First-principles data

stannous oxide, two-dimensional crystal, εxx = +3%, other strain components zero, x ∥ shortest lattice vector by DFT-PBEsol → me* 0.44 m_0
Al4 Ge1 Hf1 O14 Si2 [Cm, monoclinic] by DFT (r2SCAN) → me* 0.52 m_0
Al2 Lu1 O6 Y1 [R3, rhombohedral] by DFT-PBEsol → me* 0.44 m_0
Ga2AlN3 [P3m1], -1.5% biaxial strain in the (0001) plane, other dimensions held by DFT-PBEsol → me* 0.24 m_0